First-principles data

1. Au₅Cu₂Mn (#55), neutral Au_Cu center, 32-atom cell, chemical potentials of the pure elements: DFT (PBEsol) E_form 0.12 eV
2. Co₇Fe (#225): r2SCAN+rVV10 N(E) within ~0.4 eV of E_F 0.657 states/eV per atom, spin polarization near the Fermi level -63.08 %, highest spin moment of any atom 2.905 μB
3. InAlPSb (Pmm2), neutral P-on-In antisite (site 2 of 3), 24-atom cell: HSE06 hybrid DFT theoretical largest E_g near the Fermi energy 0.304 eV, theoretical electronic gap between occupied and empty levels 0.304 eV, net magnetic moment of the simulation cell (spin only) 0.000 μB, highest spin moment of any atom 0.000 μB
4. InAl3As3Sb (P3m1), (11-20) surface, 8.3 Å film: DFT-LDA CBM depth below vacuum 3.86 eV
5. CaNi₄O₈ (#166), Au_Ni center (site 1 of 2), sublattice concentration 1/8: r2SCAN meta-GGA (remark: doubtful: it includes the strain energy of another functional's geometry) substitution energy E_sub 4.04 eV
6. Nb₂Se₉ (#15), neutral v_Se center (site 2 of 5), Se-rich environment, 44 atoms per supercell: r2SCAN+rVV10 (remark: doubtful: it includes the strain energy of another functional's geometry) E_form 1.00 eV
7. Nb₃Te₄ (#176), Au_Nb center, sublattice concentration 1/12: r2SCAN+D3(BJ) substitution energy E_sub 1.89 eV
8. AsBa₄Br₅ (#71): r2SCAN+rVV10 hole effective mass m_h* harmonically averaged over directions 2.622 m_e
9. Fe₂PdTi₃(110) surface (#123), 8.1 Å slab: DFT (PBEsol) surface energy 2.34 J m-2
10. MgPbSe₂(100) surface (#12), 10.1 Å slab: MS1 ionization potential (IP) 3.95 eV
11. CuLa₂Si₂Zn (#187), neutral v_La center, 24-atom cell, chemical potentials of the pure elements: AM05 (remark: doubtful: it includes the strain energy of another functional's geometry) E_form 4.16 eV
12. F₄Pd (#64): rVV10 ΔE_f -1.24 eV atom⁻¹
13. ordered Hg₀.₇₅Zn₀.₂₅S (#215), Cd_Zn center, sublattice concentration 1/4: DFT (PBEsol) substitution energy E_sub 0.32 eV
14. NiPt₅, (010)-cut slab, about 12 Å thick, with iridium in place of the outermost platinum: DFT (PBEsol) N(E) within ~0.2 eV of E_F 1.573 states/eV per atom
15. BeTlBr3 (C2/m), (001) surface, 16.3 Å film: PET-MAD-S 1.6 (machine-learned potential) surface energy 0.05 J m-2
16. orthorhombic Se₂Si: DFT-LDA theoretical largest E_g near the Fermi energy 1.508 eV, theoretical electronic gap between occupied and empty levels 1.508 eV; vs observed: Se2Si (phase not stated): band gap 2.4 eV